First-principles data

amorphous oxide with a metal composition of In:Ga:Zn = 2:2:1, O atom (bonded to 4 In; 3.02 Å from the defect) at interstitial H (charge -1; as a hydroxyl; nearest metals In at 2.6 Å, Ga at 2.7 Å, In at 2.8 Å, In at 2.9 Å and In at 2.9 Å) by DFT (r2SCAN) (remark: such values missed their lab check; a learned potential made the glass; the structure isn't a minimum in HSE06; metals trap two of the electrons, and in HSE06 such forms are almost never as stable as charge +1; includes a lasting rearrangement of the glass) → ¹⁷O QCC (C_Q) 1.92 MHz, asymmetry η_Q of the quadrupole coupling tensor 0.22
InGaZnO4 with an amorphous structure, O atom (bonded to 1 In, 1 Ga and 1 Zn; 3.07 Å from the defect) at an O vacancy (charge 0; the missing O was bonded to 1 Ga and 3 Zn; nearest metals Ga at 1.5 Å, Zn at 1.5 Å, Zn at 2.6 Å, Zn at 2.7 Å and Ga at 3.6 Å) by DFT (r2SCAN) (remark: such values missed their lab check; a learned potential made the glass) → ¹⁷O QCC (C_Q) 5.17 MHz, asymmetry η_Q of the quadrupole coupling tensor 0.63
amorphous In-Zn-O with In:Zn = 5:1, O atom (bonded to 3 In and 1 Zn; 2.59 Å from the defect) at an O vacancy holding one H (charge +1; as H on metal; the missing O was bonded to 4 In and 1 Zn; nearest metals Zn at 1.9 Å, In at 2.4 Å, In at 2.6 Å, In at 2.8 Å and In at 2.8 Å) by HSE06 on r²SCAN geometries (remark: such values missed their lab check; a learned potential made the glass) → ¹⁷O QCC (C_Q) 3.83 MHz
amorphous In-Zn-O with In:Zn = 1:5, O atom (bonded to 2 In and 1 Zn; 3.44 Å from the defect) at an O vacancy holding one H (charge -1; as H on metal; the missing O was bonded to 3 In; nearest metals In at 2.1 Å, In at 2.1 Å, In at 2.3 Å, In at 3.5 Å and Zn at 3.5 Å) by HSE06 on r²SCAN geometries (remark: such values missed their lab check; a learned potential made the glass; it may ionize in a larger cell; metals trap two of the electrons, and in HSE06 such forms are almost never as stable as charge +1) → ¹⁷O QCC (C_Q) 5.60 MHz
amorphous In-Ga-O with In:Ga = 1:1, O atom (bonded to 3 In and 1 Ga; 2.90 Å from the defect) at an O vacancy holding one H (charge +1; as H on metal; the missing O was bonded to 3 In and 1 Ga; nearest metals Ga at 1.9 Å, In at 2.2 Å, In at 2.5 Å, In at 2.8 Å and In at 3.2 Å) by DFT (r2SCAN) (remark: such values missed their lab check; a learned potential made the glass) → ¹⁷O QCC (C_Q) 2.01 MHz, asymmetry η_Q of the quadrupole coupling tensor 0.75
amorphous oxide with a metal composition of In:Ga:Zn = 4:1:1, O atom (bonded to 3 In and 1 Zn; 2.56 Å from the defect) at an O vacancy holding one H (charge -1; as H on metal; the missing O was bonded to 3 In and 1 Ga; nearest metals In at 1.6 Å, In at 1.7 Å, In at 2.5 Å, In at 3.3 Å and In at 3.4 Å) by HSE06 on r²SCAN geometries (remark: such values missed their lab check; a learned potential made the glass; it may ionize in a larger cell; metals trap two of the electrons, and in HSE06 such forms are almost never as stable as charge +1) → ¹⁷O QCC (C_Q) -4.40 MHz
amorphous oxide with a metal composition of In:Ga:Zn = 2:1:1, O atom (bonded to 2 In and 2 Zn; 2.80 Å from the defect) at interstitial H (charge +1; as a hydroxyl; nearest metals Zn at 2.3 Å, Ga at 2.4 Å, Zn at 2.9 Å, Zn at 3.0 Å and In at 3.0 Å) by DFT (r2SCAN) (remark: such values missed their lab check; a learned potential made the glass; the structure isn't a minimum in HSE06) → ¹⁷O QCC (C_Q) -1.87 MHz, asymmetry η_Q of the quadrupole coupling tensor 0.89
amorphous oxide with a metal composition of In:Ga:Zn = 4:2:3, O atom (bonded to 3 In and 1 Ga; 3.74 Å from the defect) at an O vacancy holding one H (charge -1; as H on metal; the missing O was bonded to 2 In and 2 Zn; nearest metals Zn at 1.8 Å, Zn at 1.9 Å, In at 2.1 Å, In at 2.5 Å and Zn at 3.6 Å) by LAK on r²SCAN geometries (remark: such values missed their lab check; a learned potential made the glass; it may ionize in a larger cell; metals trap two of the electrons, and in HSE06 such forms are almost never as stable as charge +1) → ¹⁷O QCC (C_Q) 1.73 MHz
amorphous In-Ga-O with In:Ga = 1:2, O atom (bonded to 1 In and 2 Ga; 3.98 Å from the defect) at interstitial H (charge +1; as a hydroxyl; nearest metals Ga at 2.5 Å, Ga at 2.5 Å, Ga at 2.7 Å, Ga at 3.3 Å and Ga at 3.5 Å) by HSE06 on r²SCAN geometries (remark: such values missed their lab check; a learned potential made the glass) → ¹⁷O QCC (C_Q) 5.09 MHz
amorphous oxide with a metal composition of In:Ga:Zn = 1:3:2, O atom (bonded to 1 In, 2 Ga and 1 Zn; 3.99 Å from the defect) at interstitial H (charge +1; as a hydroxyl; nearest metals Zn at 2.4 Å, In at 2.5 Å, In at 2.8 Å, Ga at 2.9 Å and Zn at 2.9 Å) by HSE06 on r²SCAN geometries (remark: such values missed their lab check; a learned potential made the glass) → ¹⁷O QCC (C_Q) -2.19 MHz
amorphous In-Ga-Zn oxide (In:Ga:Zn = 1:1:2), O atom (bonded to 1 Ga and 2 Zn; 2.50 Å from the defect) at interstitial H (charge -1; as H on metal; nearest metals Zn at 1.7 Å, In at 2.0 Å, Zn at 2.5 Å, Ga at 3.1 Å and Zn at 3.1 Å) by LAK on r²SCAN geometries (remark: such values missed their lab check; a learned potential made the glass; usually not the lowest form at this charge) → ¹⁷O QCC (C_Q) 4.74 MHz
amorphous In-Zn oxide (In:Zn = 1:1), O atom (neighbours Zn at 1.97 Å (which has 3 O), In at 2.08 Å (5 O), In at 2.11 Å (5 O), Zn at 2.30 Å (5 O); 2.43 Å from the defect) at an O vacancy holding one H (charge +1; as H on metal; the missing O was bonded to 1 In and 3 Zn; nearest metals Zn at 1.9 Å, Zn at 2.0 Å, Zn at 2.1 Å, Zn at 2.7 Å and In at 3.0 Å) by HSE06 on r²SCAN geometries (remark: such values missed their lab check; a learned potential made the glass; includes a lasting rearrangement of the glass) → ¹⁷O QCC (C_Q) 2.33 MHz, asymmetry η_Q of the quadrupole coupling tensor 0.71
amorphous Ga-Zn oxide (Ga:Zn = 5:1), O atom (bonded to 3 Ga at 1.88 to 1.92 Å), defect-free, quenched sample 1 by r²SCAN with semicore states (remark: such values missed their lab check; a learned potential made the glass) → ¹⁷O QCC (C_Q) 5.58 MHz
amorphous oxide with a metal composition of In:Ga:Zn = 5:1:6, O atom (bonded to 2 In and 1 Zn at 1.95 to 2.14 Å), sample 2, generated by quenching, no defect introduced by r²SCAN with semicore states (remark: such values missed their lab check; a learned potential made the glass) → ¹⁷O QCC (C_Q) 4.71 MHz
amorphous oxide with a metal composition of In:Ga:Zn = 1:3:6, O atom (bonded to 1 In, 1 Ga and 2 Zn; 3.13 Å from the defect) at interstitial H (charge -1; as a hydroxyl; nearest metals Zn at 2.5 Å, Zn at 2.6 Å, Zn at 2.7 Å, Ga at 2.8 Å and Ga at 2.8 Å) by DFT (r2SCAN) (remark: such values missed their lab check; a learned potential made the glass; metals trap two of the electrons, and in HSE06 such forms are almost never as stable as charge +1) → ¹⁷O QCC (C_Q) 3.23 MHz, asymmetry η_Q of the quadrupole coupling tensor 0.43
amorphous oxide with a metal composition of In:Ga:Zn = 3:1:2, O atom (bonded to 2 In and 1 Zn; to 3 In and 1 Zn without the defect; 2.60 Å from the defect) at an O vacancy holding one H (charge +1; as H on metal; the missing O was bonded to 2 In and 1 Ga; nearest metals Ga at 1.8 Å, In at 2.2 Å, In at 2.4 Å, Ga at 3.4 Å and Zn at 3.5 Å) by DFT (r2SCAN) (remark: such values missed their lab check; a learned potential made the glass) → ¹⁷O QCC (C_Q) 5.11 MHz, asymmetry η_Q of the quadrupole coupling tensor 0.23